ordered W0.5Mo0.5O3 (Amm2), 2D sheet, 1L
functional: LDA
remark: doubtful
workfunction: 8.31 eV

PdPt5Ge3 (Amm2)
functional: LDA
density of states N(E) averaged over approximately EF ± 0.4 eV: 0.221 states/eV per atom
mixing energy relative to Pd2Ge and Pt2Ge in the P-62m structure: -0.474 meV atom⁻¹

CaMgGe2Si2 (R3m), neutral Ge antisite on the Si site (Ge(Si)) (site 1 of 2), 24-atom cell, chemical potentials of the pure elements
functional: PET-OMAD-S (machine-learned potential)
E_form: -0.12 eV

Mg6SeSTe4 (C2/m)
functional: PBEsol
formation energy from the elements: -0.97 eV atom⁻¹

ordered In0.25Ga0.75P (Cm), (010) facet, 3.9 Å thick
functional: PBE0@PBE
CBM depth below vacuum: 3.09 eV

InAlZnO4 (R3m), (11-20) facet, 8.2 Å thick
functional: PBE
mean nearest-neighbour distance: 1.924 angstrom
geometric slab thickness excluding atomic radii: 6.854 angstrom
shortest interatomic distance: 1.783 angstrom

AlCl3 (C2/m), sheet, 1 layer
functional: HSE06@PBE
calculated band-gap energy: 7.02 eV

ordered Sn0.25Si0.75 (Cmcm)
functional: PBEsol
density of states N(E) averaged over approximately EF ± 0.4 eV: 0.177 states/eV per atom

α-quartz SiO2 (P3221), (0001) surface, 10.9 Å film
functional: rSCAN
remark: doubtful: it includes the strain energy of another functional's geometry
specific surface energy: 2.56 J/m^2
lab value: SiO2 (quartz, P3121): mean surface energy 0.78 J/m² (powder)

InGaO3 (R32), Zr substituting for In, 1 in 8
functional: PET-OMat-S+D3(BJ) (machine-learned potential)
ΔE_sub: -4.53 eV

InAlO3 (Imma), N-on-O substitution (N(O)) (3-fold site), 16.7% N-doped
functional: HSE06@PBE
calculated widest gap in the density of states around EF: 2.184 eV
calculated energy gap between occupied and unoccupied states: 2.184 eV
net spin magnetisation per cell: 1 Bohr magnetons
largest local spin magnetic moment μ_spin: 0.285 Bohr magnetons

Ta4Cu3PtAl8 (Immm)
functional: PET-OMat-S (machine-learned potential)
frequency of the highest optical mode at Γ in the computed cell: 329.9 cm⁻¹